First-principles data

With r2SCAN, we obtain for monoclinic Ti₂ZrHfSi₂Ge₂ [Pm] (1:1 superlattice) a volume of 16.6 Å³/atom.

Calculations on hexagonal Ni₂SbAs [P6̄m2] with PBEsol yield a volume of 15.4 Å³/atom.

Calculations on orthorhombic MnNF [Cmmm] with PBEsol yield a volume of 10.3 Å³/atom.

Calculations on orthorhombic Nb₂AsP [Imm2] with PBE yield a volume of 16.8 Å³/atom.

Calculations on hexagonal Zr₂SO [P6̄m2] with PBE yield a volume of 15.2 Å³/atom.

Calculations on ScVSi2 [Pmn21] with PET-OMAD-S (machine-learned potential) yield a volume of 15.0 Å³/atom.

With r2SCAN+rVV10, we obtain for hexagonal MoWSe₄ [P6̄m2] a volume of 20.7 Å³/atom.

Calculations on SnSi3 [P3m1] with PET-MAD-S 1.6 (machine-learned potential) yield a volume of 23.6 Å³/atom.